Calculated properties

Compound  Symmetry  experimental value  Method  Result
CuPt-ordered In2AsP  -  -  r2SCAN+rVV10  gap slope with pressure 84.1 meV/GPa; calculated gap slope with log volume -5.49 eV; calculated least direct gap slope with log volume -5.49 eV; hydrostatic bulk modulus 65.2 GPa
CuInAl4Se8  C2  -  DFT (r2SCAN)  elastic constant (C11) 78.2 GPa; elastic constant (C12) 34.5 GPa; elastic constant (C13) 12.1 GPa; elastic constant (C22) 63.3 GPa; elastic constant (C23) 33.2 GPa; elastic constant (C33) 78.4 GPa
ZnMn3O(PO4)3  P2_1/m  -  r2SCAN+U  volume 12.0 Å³/atom
CsBeVSe3  Cmcm  -  hybrid DFT (HSE06)  calculated least direct gap 1.29 eV
CoNi2Ga4  I4/mmm  -  DFT (r2SCAN)  plasma frequency 5.98 eV; rms Fermi velocity 6.75 ×10⁵ m/s; resistivity times mean free path 9.91 ×10⁻¹⁶ Ω m²; lowest plasma frequency 5.74 eV; highest plasma frequency 6.44 eV; resistivity times mean free path along best axis 8.53 ×10⁻¹⁶ Ω m²
La8Pd5Pt  I-4  -  DFT (r2SCAN)  formation energy -0.78 eV/atom
AgCr(PO4)2  P-1  -  hybrid DFT (HSE06)  sizes of the largest moments within atomic spheres (Cr) 1.70 μB; sizes of the largest moments within atomic spheres (Ag) 0.50 μB
LaYAsS  R3m  -  r2SCAN+rVV10  states at the Fermi level per eV per atom of its element (La 5d) 0.55; states at the Fermi level per eV per atom of its element (La 4f) 0.11; states at the Fermi level per eV per atom of its element (Y 4d) 0.46; states at the Fermi level per eV per atom of its element (As 4s) 0.002; states at the Fermi level per eV per atom of its element (As 4p) 0.080; states at the Fermi level per eV per atom of its element (S 3p) 0.056
Ba2MgPt3Sb4  P-4m2  -  r2SCAN+rVV10  formation energy -0.90 eV/atom
C6H8N2O3S  P21/c  -  r2SCAN+rVV10  formation energy -0.40 eV/atom
Mn8N  P42/mnm  -  DFT (r2SCAN)  mean Bader charge (Mn) 0.20 e; mean Bader charge (N) -1.63 e
GdNi2O4  Fd-3m  -  r2SCAN+U  unscreened plasma energy of free electrons 1.53 eV; lowest plasmon 1.21 eV; width of clear window above plasmon 0.30 eV; sunlight absorbed by an opaque piece 74 %; daylight through a 10 nm film 72 %; mean interband ε2 from 800 to 2500 nm 4.3
Rh2FeIn  P4/mmm  -  DFT (r2SCAN)  mean Bader basin volume (Rh) 17.3 Å³; mean Bader basin volume (Fe) 11.2 Å³; mean Bader basin volume (In) 13.8 Å³
Ti2CoNi  P4/mmm  -  DFT (r2SCAN)  states at the Fermi level 0.87 per eV per atom
Y3Ni7Zn2  R-3m  -  DFT (r2SCAN)  mean Bader charge (Y) 1.58 e; mean Bader charge (Ni) -0.64 e; mean Bader charge (Zn) -0.12 e
Mn3O2F4  P-1  -  r2SCAN+U  mean electron effective mass 1.30 m_e
lanthanum oxide (La2O3)  R-3c  La2O3 (C-form, Ia-3): optical gap 5.6 eV (film, onset of strong absorption, UV absorption edge)  DFT (r2SCAN)  calculated least direct gap 4.49 eV
Tl2Cr2SnSe6  C2/m  -  r2SCAN+rVV10  volume 25.7 Å³/atom
La2Ir3PdGa4  P-4m2  -  DFT (r2SCAN)  states at the Fermi level per eV per atom of its element (La 5d) 0.69; states at the Fermi level per eV per atom of its element (La 4f) 0.10; states at the Fermi level per eV per atom of its element (Ir 5d) 0.48; states at the Fermi level per eV per atom of its element (Pd 4d) 0.19; states at the Fermi level per eV per atom of its element (Ga 4s) 0.060; states at the Fermi level per eV per atom of its element (Ga 4p) 0.46
BiMoO4F  P2_1/c  -  DFT (r2SCAN)  calculated least direct gap with spin-orbit coupling 3.19 eV
BaPd2O3  I41/amd  -  DFT (r2SCAN)  elastic constant (C11) 161 GPa; elastic constant (C12) 46.8 GPa; elastic constant (C13) 90.9 GPa; elastic constant (C33) 246 GPa; elastic constant (C44) 22.6 GPa; elastic constant (C66) 14.5 GPa
Rb2CdGeTe4  I-42m  -  r2SCAN + SOC  valence spin splitting 0.00 meV; conduction spin splitting 0.00 meV; conduction spin splitting coefficient α 0.11 eV Å
V3CP  Pnma  -  DFT (r2SCAN)  states at the Fermi level 0.65 per eV per atom
LaAuAl6  P4/mmm  -  DFT (r2SCAN)  unscreened plasma energy of free electrons 3.49 eV; least unscreened plasma energy over polarisations 3.13 eV; lowest plasmon 13.60 eV; sunlight absorbed by an opaque piece 39 %; daylight through a 10 nm film 18 %; width of hyperbolic range 0.00 eV